Calculated properties

Task: estimate the HSE06 hybrid DFT result for tetragonal caesium superoxide.
Answer: DOS within ~0.2 eV of EF 1.946 states/eV per atom and average Fermi velocity 1.230 10⁵ m/s

Task: estimate the r2SCAN meta-GGA result for ZnLi3 (Pm-3m) (lattice parameters set to ZnAg3 values).
Answer: DOS within ~0.2 eV of EF 0.378 states/eV per atom and average Fermi velocity 8.334 10⁵ m/s

Q: What does WC give for ordered Ti0.2Zr0.8 (R-3m)?
A: The DOS within ~0.2 eV of EF is 1.987 states/eV per atom.

Q: What does LDA (VWN) give for ordered Sn0.25Si0.25Ge0.5 (P3m1) (pressure: 4.5 GPa)?
A: The DOS within ~0.2 eV of EF is 0.109 states/eV per atom.

Q: What does MS0 give for cobalt metal (R-3m)?
A: The DOS within ~0.2 eV of EF is 0.721 states/eV per atom, the average Fermi velocity is 3.645 10⁵ m/s, the electron spin polarization in an energy window around EF is -58.03 % and the maximum local spin moment is 1.823 Bohr magnetons.
In experiments on Co (phase not stated), the ordered moment is 1.71 μB (for Co, spin moment, 3d plus 4s, neutron diffraction).

Task: estimate the DFT-LDA result for LaCuO3 (R-3c) ([0001] axis strained uniaxially by +1.2%).
Answer: DOS within ~0.2 eV of EF 0.275 states/eV per atom

Q: What does SCAN+rVV10 give for LaTi2MgC (P4/mmm) (remark: doubtful: the cells may be in different spin or electronic states, so their differences needn't come from the stated change)?
A: The DOS within ~0.2 eV of EF is 1.110 states/eV per atom.

Task: estimate the r2SCAN+rVV10 result for MgCu2VTe4 (I-42m).
Answer: DOS within ~0.2 eV of EF 0.493 states/eV per atom, electron spin polarization in an energy window around EF 75.59 % and maximum local spin moment 1.743 Bohr magnetons